Computed values

[PBEsol] alpha-cristobalite SiO₂ (101) surface carrying 4.9 × 10¹⁴ single silanols/cm², band of the bend of OH bonded to Si (mixed with the Si-O stretch of OH bonded to Si; motion of the slab's own bonds; the 3rd highest in wavenumber of 3 such; one mode per cell) at the reacting site after the step O-Ru(C5H5)(CO)2* + H2O → O-Ru(OH)(CO)2* + CpH (earlier: RuCpEt(CO)2 binds at O-H and loses Et as C2H6), 1.6 nm² cell (remark: such values missed their lab check in r2SCAN+rVV10; the product may have lower forms): harmonic frequency = 976 1/cm
[r2SCAN] monoclinic hafnium dioxide (space group P2₁/c), Si-on-Hf substitution complexed with a Sc-on-Hf substitution, charge -2, C1 symmetry, local vibrational mode: the highest of 2, mainly a stretch of O-Si (remark: its lab check passed, but had no case like this): harmonic vibrational frequency = 902 1/cm, harmonic frequency with the defect's ²⁸Si replaced by ³⁰Si = 897 1/cm, ω_harm (¹⁶O→¹⁸O, one O at 1.65 Å from defect Si) = 867 1/cm
[r2SCAN] cubic yttrium(III) oxide (space group Ia-3), Y-site vacancy complexed with a N-on-O substitution, charge +1, C1 symmetry, local vibrational mode: the 3rd highest of 3 found about its light atoms (remark: its lab check passed, but had no case like this; the defect has a further local mode, which wasn't calculated; may lie within the host's longitudinal optical band): harmonic vibrational frequency = 638 1/cm, harmonic vibrational frequency with the defect's ¹⁴N replaced by ¹⁵N = 635 1/cm
[PBEsol] β-Si3N4(0001) with 6.0 NH2 and 6.0 NH per nm², band of the rock of CH3 bonded to N (mixed with the antisymmetric N-C stretch of CH3 bonded to N; the 3rd highest in wavenumber of 3 such; 4 modes per cell) at the reacting site after the step N-H* + HfCp(NMe2)3 → N-Hf(C5H5)(NMe2)2* + HNMe2, 1.5 nm² cell (remark: such values missed their lab check in r2SCAN+rVV10; the product may have lower forms): intensity-weighted mean harmonic frequency = 1034 1/cm
[r²SCAN+rVV10] Ir(111) (clean), band of the bend of CH bonded to two C and Co (mixed with the C-C stretch of CH bonded to two C and Co; the 3rd highest in wavenumber of 6 such; 2 modes per cell) at the reacting site after the step CoCp(CO)2 → Co(C5H5)(CO)* + CO*, 1.0 nm² cell (remark: such values missed their lab check in r2SCAN+rVV10; the product may have lower forms): intensity-weighted mean harmonic frequency = 1067 1/cm
[PBEsol] bare GaN(10-10) surface with no adsorbates, band of the Hf-N stretch of N bonded to two C and Hf (mixed with the rock of CH3 bonded to N; one mode per cell) at the reacting site after the step Hf(NMe2)4 → Hf(NMe2)3* + NMe2*, 1.0 nm² cell (remark: the product may have lower forms): harmonic frequency = 494 1/cm
[PBEsol at r²SCAN's lattice] baddeleyite (zirconium oxide), native O interstitial complexed with a Ge-on-Zr substitution, charge +1, C1 symmetry, local vibrational mode: the only one, mainly a stretch of O-O (remark: its lab check passed, but had no case like this): harmonic vibrational frequency = 1059 1/cm
[PBEsol] Mo(110) (clean), band of the symmetric Si-C stretch of CH3 bonded to Mo and Si (one mode per cell) at the reacting site after the step SiMe3(NMe2) → SiMe3* + NMe2*, 1.1 nm² cell (remark: such values missed their lab check in r2SCAN+rVV10; the product may have lower forms): harmonic frequency = 583 1/cm
[rev-vdW-DF2] Al(111) (clean), band of the Al-N stretch of N bonded to Al and two C (mixed with the symmetric N-C stretch of CH3 bonded to N; one mode per cell) at the reacting site after the step Hf(NMe2)4 → Hf(NMe2)3* + NMe2*, 1.1 nm² cell (remark: such values missed their lab check in r2SCAN+rVV10; the product may have lower forms): harmonic frequency = 568 1/cm
[PBEsol at r²SCAN's lattice] 4H-carborundum, P-on-C substitution complexed with a Cl-on-C substitution, 4H polytype, charge 0, Cs symmetry, local vibrational mode: the 2nd highest of 3, in a phonon gap (remark: its lab check passed, but had no case like this): harmonic vibrational frequency = 647 1/cm
[PBEsol] W(110) (clean), band of the C-O stretch of O bonded to C and two W (one mode per cell) at the reacting site after the step Ru(dmbd)(CO)3 → Ru(dmbd)(CO)2* + CO* (dmbd = 2,3-dimethylbutadiene), 1.1 nm² cell (remark: such values missed their lab check in r2SCAN+rVV10; the product may have lower forms): harmonic frequency = 1071 1/cm
[r²SCAN+rVV10] bare Rh(111), gain peak (mostly the scissor of NH2 bonded to N and Rh) in the infrared difference spectrum (after less before, reacting groups only, field normal to the surface, 20 cm-1 line width) of the step N2H4 → NHNH2* + H* (N2H4 dissociates at a bond to H), 1.0 nm² cell (remark: such values missed their lab check in r2SCAN+rVV10; the product may have lower forms): harmonic frequency = 1590 1/cm
[rev-vdW-DF2] Ru(0001) (clean), band of the Ti-N stretch of N bonded to two C and Ti (one mode per cell) at the reacting site after the step Ti(NMe2)4 → Ti(NMe2)3* + NMe2*, 1.0 nm² cell (remark: such values missed their lab check in r2SCAN+rVV10; the product may have lower forms): harmonic frequency = 546 1/cm
[PBEsol] otherwise H-covered Si(110), band of the antisymmetric Si-H stretch of SiH3 bonded to Si (one mode per cell) at the reacting site after the step Si2H6(g) → SiH3* + SiH3* (at two bonded surface atoms (bare Si and bare Ge)), 1.3 nm² cell (remark: the product may have lower forms): harmonic frequency = 2133 1/cm
[r²SCAN+rVV10] hydroxylated α-Al2O3(0001), with 15.3 bridging OH per nm², band of the C-O stretch of CO bonded to Ru (the higher in wavenumber of 2 such; one mode per cell) at the reacting site after the step Ru(dmbd)(CO)3 → Ru(dmbd)(CO)2* + CO (dmbd = 2,3-dimethylbutadiene), 1.4 nm² cell (remark: such values missed their lab check in r2SCAN+rVV10; the product may have lower forms): harmonic frequency = 2034 1/cm, ν̃_harm with H replaced by ²H = 2033 1/cm
[PBEsol] diamond-cubic germanium, O in an interstitial position complexed with B on a lattice site, at the measured lattice, charge -1, C1 but nearly Cs symmetry, local vibrational mode: the 3rd highest of 5, mainly a stretch of Ge-B: harmonic wavenumber for a supercell of 64 lattice sites with single-k-point sampling = 544 1/cm
[r²SCAN+rVV10] OH-terminated amorphous InGaZnO₄ (6.9 OH nm⁻²), loss peak (mostly the O-H stretch of weakly hydrogen-bonded OH bonded to Ga and W) in the infrared difference spectrum (after less before, reacting groups only, field normal to the surface, 20 cm-1 line width) of the step O-H* + O-WF5* → (O)2WF4* + HF (earlier: WF6 binds at O-H and loses F as HF), 1.2 nm² cell (remark: such values missed their lab check in r2SCAN+rVV10; one small patch, and a learned potential made the glass; the product may have lower forms): harmonic frequency = 3648 1/cm
[PBEsol at r²SCAN's lattice] zinc blende cadmium(II) telluride (space group F-43m), Cd-site vacancy complexed with a F-on-Te substitution, charge +1, Cs symmetry, local vibrational mode: the highest of 2 found about its light atoms, an asymmetric Cd-F-Cd stretch (remark: the structure may be metastable in r2SCAN): harmonic wavenumber for a supercell of 64 lattice sites with single-k-point sampling = 343 1/cm
[r2SCAN] zinc-blende AlAs (space group F-43m), C on As's site next to O on As's site, charge 0, Cs symmetry, local vibrational mode: the 3rd highest of 12 found about its light atoms, mainly a stretch of Al-C (remark: further local modes may be missing): harmonic vibrational frequency = 575 1/cm, harmonic wavenumber for a supercell of 64 lattice sites with single-k-point sampling = 581 1/cm, vibrational frequency in the harmonic approximation with the defect's C labelled as ¹³C rather than ¹²C = 557 1/cm